We ran HSE03 on a (010)-oriented surface of LaCo₂Ga₅ [No. 71] (6.8 Å thick layer) and found that its computed bandgap is 0.00 eV.
We ran N12-SX on Li2RaGeSe4 [I-42m] and found that its computed bandgap is 2.50 eV.
When a (100)-oriented surface of Hf₂Ta₃VC₆ [No. 12] (14.1 Å thick layer) is calculated with r²SCAN+SOC, the computed bandgap is 0.00 eV.
When a (110)-oriented surface of PdAu₂Sn₂Sb₂ [No. 12] (7.9 Å thick layer) is calculated with HISS+SOC, the computed bandgap is 0.00 eV.
We ran DFT-PBEsol on the (110) surface of IrRhIn2 [Fm-3m] (6.8 Å film) and found that its computed bandgap is 0.00 eV.
When ordered BeGe₀.₅Si₀.₅As₁.₅P₀.₅ [No. 1] is calculated with DFT-HSE06, the computed bandgap is 1.32 eV.
When a (001)-oriented surface of VW₂Si₆ [No. 21] (19.3 Å thick layer) is calculated with LDA (VWN), the computed bandgap is 0.00 eV.
We ran HSE12s+SOC on ZrIr2In [I4/mmm] and found that its computed bandgap is 0.00 eV.
When AlSCl [No. 156] is calculated with HSE06+D3, the computed bandgap is 4.97 eV.
We ran DFT-PBEsol on NaTbS₂ [No. 166] and found that its computed bandgap is 0.19 eV.
When a (110)-oriented surface of Zr₆C₃O₂ [No. 12] (14.1 Å thick layer) is calculated with DFT-HSE06, the computed bandgap is 0.00 eV.
When a (10-10) film of Ca2YGa6 (about 13 Å thick ({11-20} on the underlying hexagonal axes), with Sc for the outermost Ca) is calculated with DFT (LDA), the computed bandgap is 0.00 eV.
We ran DFT-HSE06 on a (100) surface slab of HfTi₂O (~9 Å thick, indexed on the ordered crystal's axes, outermost Ti replaced by Ge) and found that its computed bandgap is 0.00 eV.
We ran HSE12 on ordered Cd₀.₇₅Hg₀.₂₅Se₀.₅S₀.₅ [No. 38] and found that its computed bandgap is 1.52 eV.
We ran DFT-HSE06 on a (11-20)-oriented surface of La₂Zr₃Zn₂ [No. 160] (12.7 Å thick layer) and found that its computed bandgap is 0.00 eV.
When a (110) film of V2Ga (about 11 Å thick, with Ge for the outermost Ga) is calculated with DFT-r2SCAN, the computed bandgap is 0.00 eV.
When CrRu₅Si₄ [No. 123] is calculated with HISS (remark: not the ground state), the computed bandgap is 0.00 eV.
We ran HSEsol on a (010)-oriented surface of Cs₂In₂As₂O [No. 12] (10.8 Å thick layer) and found that its computed bandgap is 1.42 eV.
When a (100)-oriented surface of Pt₅Cu₄ [No. 139] (8.1 Å thick layer) is calculated with MGGAC, the computed bandgap is 0.00 eV.
When ordered Hf₀.₈Ti₀.₂Zn [No. 123] is calculated with DFT-PBEsol, the computed bandgap is 0.00 eV.
When K2AgSb [Cmcm] is calculated with DD-RSH-CAM, the computed bandgap is 1.91 eV.
In experiments on Nb (Im-3m), the band gap is 0 eV (a metal, no gap). We ran HISS on Nb [No. 227] and found that its computed bandgap is 0.00 eV.
When the (10-10) surface of Mn5Ni [P-62m] (3.7 Å film) is calculated with DFT-HSE06, the computed bandgap is 0.00 eV.
We ran r²SCAN+rVV10 on the (110) surface of IrNiSi [F-43m] (3.8 Å film) and found that its computed bandgap is 0.00 eV.